First-principles data

CsAg2AuBr8 (cesium silver gold bromide) (space group P-1) / r²SCAN+rVV10 / principal component of the electric field gradient at the cesium site: -5.27 ×10²¹ V/m² / quadrupole asymmetry parameter for cesium: 0.33 / magnitude of e²qQ/h at the Cs site: 0.437 MHz / highest-frequency Cs NQR line: 0.093 MHz / principal component of the electric field gradient at the silver site: -7.25 ×10²¹ V/m² / quadrupole asymmetry parameter for silver: 0.84
Sr2ScMoO6 (strontium scandium molybdenum oxide) (space group C2/m) / r²SCAN+U / principal component of the electric field gradient at the strontium site: -2.44 ×10²¹ V/m² / quadrupole asymmetry parameter for strontium: 0.46 / magnitude of e²qQ/h at the Sr site: 18.0 MHz / highest-frequency Sr NQR line: 2.95 MHz / principal component of the electric field gradient at the scandium site: 1.76 ×10²¹ V/m² / quadrupole asymmetry parameter for scandium: 0.43
Ca2Ni2Ga intermetallic (space group Immm) / r2SCAN / principal component of the electric field gradient at the calcium site: -2.41 ×10²¹ V/m² / quadrupole asymmetry parameter for calcium: 0.57 / magnitude of e²qQ/h at the Ca site: 2.38 MHz / highest-frequency Ca NQR line: 0.493 MHz / principal component of the electric field gradient at the nickel site: -4.47 ×10²¹ V/m² / quadrupole asymmetry parameter for nickel: 0.20
Ca11InSb9 (calcium indium antimonide) (space group Iba2) / r²SCAN+rVV10 / principal component of the electric field gradient at the indium site: -6.91 ×10²¹ V/m² / quadrupole asymmetry parameter for indium: 0.67 / magnitude of e²qQ/h at the In site: 129 MHz / highest-frequency In NQR line: 20.7 MHz
BaAg3In4 (space group P4/mmm) / r2SCAN / principal component of the electric field gradient at the barium site: 5.33 ×10²¹ V/m² / quadrupole asymmetry parameter for barium: 0.00 / magnitude of e²qQ/h at the Ba site: 30.4 MHz / highest-frequency Ba NQR line: 15.2 MHz / principal component of the electric field gradient at the indium site: -5.43 ×10²¹ V/m² / quadrupole asymmetry parameter for indium: 0.99
Pt9In2Bi (space group P4/mmm) / r2SCAN / principal component of the electric field gradient at the indium site: -0.47 ×10²¹ V/m² / quadrupole asymmetry parameter for indium: 0.00 / magnitude of e²qQ/h at the In site: 8.70 MHz / highest-frequency In NQR line: 1.45 MHz / principal component of the electric field gradient at the bismuth site: 7.08 ×10²¹ V/m² / quadrupole asymmetry parameter for bismuth: 0.00
Rb2LiGdCl6 (rubidium lithium gadolinium chloride) (space group Fm-3m) / r²SCAN+rVV10 / principal component of the electric field gradient at the rubidium site: 0.00 ×10²¹ V/m² / principal component of the electric field gradient at the lithium site: 0.00 ×10²¹ V/m² / principal component of the electric field gradient at the gadolinium site: 0.00 ×10²¹ V/m² / principal component of the electric field gradient at the chlorine site: 3.07 ×10²¹ V/m² / quadrupole asymmetry parameter for chlorine: 0.00 / magnitude of e²qQ/h at the Cl site: 6.06 MHz
Zn5Al4 intermetallic (space group I4/mmm) / r2SCAN / principal component of the electric field gradient at the aluminum site: -0.37 ×10²¹ V/m² / quadrupole asymmetry parameter for aluminum: 0.01 / magnitude of e²qQ/h at the Al site: 1.33 MHz / highest-frequency Al NQR line: 0.399 MHz
Cu2Au8Zn (space group C2/m) / r2SCAN / principal component of the electric field gradient at the copper site: -0.68 ×10²¹ V/m² / quadrupole asymmetry parameter for copper: 0.16 / magnitude of e²qQ/h at the Cu site: 3.59 MHz / highest-frequency Cu NQR line: 1.80 MHz / principal component of the electric field gradient at the zinc site: -2.28 ×10²¹ V/m² / quadrupole asymmetry parameter for zinc: 0.43
La10Si3Sb3 (space group P-62m) / r2SCAN / principal component of the electric field gradient at the silicon site: 1.81 ×10²¹ V/m² / quadrupole asymmetry parameter for silicon: 0.87 / principal component of the electric field gradient at the antimony site: 6.69 ×10²¹ V/m² / quadrupole asymmetry parameter for antimony: 0.30 / magnitude of e²qQ/h at the Sb site: 87.8 MHz / highest-frequency Sb NQR line: 25.9 MHz
CaMoF5 (calcium molybdenum fluoride) (space group P2_1/c) / r²SCAN+U / principal component of the electric field gradient at the calcium site: -3.09 ×10²¹ V/m² / quadrupole asymmetry parameter for calcium: 0.56 / magnitude of e²qQ/h at the Ca site: 3.05 MHz / highest-frequency Ca NQR line: 0.632 MHz / principal component of the electric field gradient at the molybdenum site: 7.75 ×10²¹ V/m² / quadrupole asymmetry parameter for molybdenum: 0.17
CoGa5 intermetallic (space group I4/mcm) / r2SCAN / principal component of the electric field gradient at the cobalt site: -0.81 ×10²¹ V/m² / quadrupole asymmetry parameter for cobalt: 0.00 / magnitude of e²qQ/h at the Co site: 8.22 MHz / highest-frequency Co NQR line: 1.76 MHz